Ti2SiO5 (space group I41/amd, No. 141), gap: HSE06, wavelength: 589, thickness: 500; r2SCAN+U; computed EP at the smallest direct gap: 0.00 eV
La2O(CN2)2 (space group C2/m); r2SCAN meta-GGA; V/N: 15.8 A^3/atom
ThCl2F2 (space group Immm); r2SCAN+rVV10; incompressibility: 40 GPa
Al(IO3)3 (space group P63); r2SCAN, static, by perturbation theory; powder d_eff in the static limit: 11.25 pm/V; maximum static SHG coefficient for parallel polarizations: 13.44 pm/V